DFT results

compound & symmetry & method & result \\
\hline
Co2Cr3O12 & Pbcn & r²SCAN+U & distance to the next valence band of its spin 0.00 eV \\
Na2CoO3 & C2/m & r²SCAN+U & distance to the next valence band of its spin 0.39 eV \\
Ag$_2$AlTi$_2$S$_6$ & C2/m & DFT-r2SCAN & distance to the next valence band of its spin 0.38 eV \\
MgMnF$_6$ & P-31c & r²SCAN+U & distance to the next valence band of its spin 0.00 eV \\
Ag2MgNiF6 & Fm-3m & r²SCAN+U & distance to the next valence band of its spin 0.00 eV \\
C$_2$H$_6$ClCuN$_7$ & P2$_1$/c & r²SCAN+rVV10 & distance to the next valence band of its spin 0.00 eV \\
Sr3CaMnO6 & R-3c & r²SCAN+U & distance to the next valence band of its spin 0.00 eV \\
NaGdGeO4 & Pnma & DFT-r2SCAN & distance to the next valence band of its spin 0.00 eV \\
MnSn$_2$Te$_3$ & Pnma & r²SCAN+rVV10 & distance to the next valence band of its spin 0.00 eV \\
Mn$_2$SiO$_5$ & Pnnm & r²SCAN+U & distance to the next valence band of its spin 0.06 eV \\
Fe3Cr2Si3O12 & Cc & r²SCAN+U & distance to the next valence band of its spin 0.00 eV; distance to the valence top of the other spin 0.22 eV \\
3R-NbS2 & R3m & r²SCAN+rVV10 & distance to the next valence band of its spin 0.29 eV \\
Cs$_2$ReO$_2$Cl$_4$ & I4/mmm & r²SCAN+rVV10 & distance to the next valence band of its spin 0.79 eV \\
TlCaCo2Br8 & P-1 & r²SCAN+U+rVV10 & distance to the next valence band of its spin 0.01 eV \\
Ca$_3$MnN$_3$ & P6$_3$/m & DFT-r2SCAN & distance to the next valence band of its spin 0.00 eV \\
Cs2NaZrI6 & C2/m & r²SCAN+rVV10 & distance to the next valence band of its spin 2.20 eV \\
CuP3O9 & P212121 & DFT-r2SCAN & distance to the next valence band of its spin 0.00 eV; distance to the valence top of the other spin 0.06 eV \\
Na4FeO4 & P-1 & DFT-r2SCAN & distance to the next valence band of its spin 0.06 eV \\
K3CeP2S8 & P21/c & r²SCAN+rVV10 & distance to the next valence band of its spin 0.00 eV; distance to the valence top of the other spin 1.17 eV \\
MnCr$_2$GeSe$_6$ & R3 & DFT-r2SCAN & distance to the next valence band of its spin 0.00 eV \\
RaMn(CO$_3$)F$_2$ & P6$_3$/m & r²SCAN+U & distance to the next valence band of its spin 0.00 eV \\
quadruple perovskite LaMn$_3$Cr$_4$O$_{12}$ & - & r²SCAN+U & distance to the next valence band of its spin 0.00 eV \\
BaTm$_2$CoO$_5$ & Pnma & r²SCAN+U & distance to the next valence band of its spin 0.00 eV \\
MgCoPdO$_4$ & Imma & r²SCAN+U & distance to the next valence band of its spin 0.24 eV \\